First-principles data

[r2SCAN meta-GGA] EuAuCd (space group #62): plasma frequency = 2.47 eV, v_F,rms = 2.84 ×10⁵ m/s, bulk resistivity × electron mean free path = 25.5 ×10⁻¹⁶ Ω m², min. plasma freq. = 2.16 eV, largest principal plasma frequency = 2.74 eV, ρ_0λ along the best axis = 22.7 ×10⁻¹⁶ Ω m²
[r2SCAN+rVV10] Na4MnPu3Se8 (space group #166): plasma frequency = 0.29 eV, v_F,rms = 0.37 ×10⁵ m/s, bulk resistivity × electron mean free path = 288 ×10⁻¹⁶ Ω m², min. plasma freq. = 0.04 eV, largest principal plasma frequency = 0.36 eV, ρ_0λ along the best axis = 197 ×10⁻¹⁶ Ω m²
[r2SCAN meta-GGA] Zr8C3ON3 (space group #166): plasma frequency = 4.17 eV, v_F,rms = 4.14 ×10⁵ m/s, bulk resistivity × electron mean free path = 13.0 ×10⁻¹⁶ Ω m², min. plasma freq. = 3.66 eV, largest principal plasma frequency = 4.41 eV, ρ_0λ along the best axis = 11.7 ×10⁻¹⁶ Ω m²
[r2SCAN meta-GGA] Sc2TaNbGe2 (space group #115): plasma frequency = 3.39 eV, v_F,rms = 4.41 ×10⁵ m/s, bulk resistivity × electron mean free path = 20.3 ×10⁻¹⁶ Ω m², min. plasma freq. = 2.53 eV, largest principal plasma frequency = 3.74 eV, ρ_0λ along the best axis = 17.4 ×10⁻¹⁶ Ω m²
[r2SCAN meta-GGA] Zr3AlO (space group Cmcm): plasma frequency = 3.59 eV, v_F,rms = 4.22 ×10⁵ m/s, bulk resistivity × electron mean free path = 16.6 ×10⁻¹⁶ Ω m², min. plasma freq. = 1.87 eV, largest principal plasma frequency = 5.11 eV, ρ_0λ along the best axis = 8.36 ×10⁻¹⁶ Ω m²
[r2SCAN meta-GGA] SrMg6In4 (space group P-6m2): plasma frequency = 4.01 eV, v_F,rms = 7.14 ×10⁵ m/s, bulk resistivity × electron mean free path = 22.8 ×10⁻¹⁶ Ω m², min. plasma freq. = 3.82 eV, largest principal plasma frequency = 4.37 eV, ρ_0λ along the best axis = 19.1 ×10⁻¹⁶ Ω m²
[r2SCAN meta-GGA] BaGa2Al2 (space group #139): plasma frequency = 4.84 eV, v_F,rms = 8.20 ×10⁵ m/s, bulk resistivity × electron mean free path = 18.5 ×10⁻¹⁶ Ω m², min. plasma freq. = 3.46 eV, largest principal plasma frequency = 5.40 eV, ρ_0λ along the best axis = 15.5 ×10⁻¹⁶ Ω m²
[r2SCAN meta-GGA] ScHf2Fe4Si4 (space group #12): plasma frequency = 1.71 eV, v_F,rms = 2.92 ×10⁵ m/s, bulk resistivity × electron mean free path = 51.4 ×10⁻¹⁶ Ω m², min. plasma freq. = 1.08 eV, largest principal plasma frequency = 2.50 eV, ρ_0λ along the best axis = 26.0 ×10⁻¹⁶ Ω m²
[r2SCAN+rVV10] GaSnSe (space group #166): plasma frequency = 2.12 eV, v_F,rms = 4.85 ×10⁵ m/s, bulk resistivity × electron mean free path = 60.2 ×10⁻¹⁶ Ω m², min. plasma freq. = 1.20 eV, largest principal plasma frequency = 2.45 eV, ρ_0λ along the best axis = 48.4 ×10⁻¹⁶ Ω m²
[r2SCAN meta-GGA] Ca2InAl (space group P4/mmm): plasma frequency = 6.19 eV, v_F,rms = 9.70 ×10⁵ m/s, bulk resistivity × electron mean free path = 12.7 ×10⁻¹⁶ Ω m², min. plasma freq. = 6.04 eV, largest principal plasma frequency = 6.27 eV, ρ_0λ along the best axis = 12.7 ×10⁻¹⁶ Ω m²
[r2SCAN meta-GGA] GaV4S8 (space group F-43m): plasma frequency = 1.00 eV, v_F,rms = 1.72 ×10⁵ m/s, bulk resistivity × electron mean free path = 89.8 ×10⁻¹⁶ Ω m², degree of spin polarization of the current = -100 %
[r2SCAN meta-GGA] Nd6Pd13Zn4 (space group #229): plasma frequency = 2.99 eV, v_F,rms = 4.56 ×10⁵ m/s, bulk resistivity × electron mean free path = 25.7 ×10⁻¹⁶ Ω m²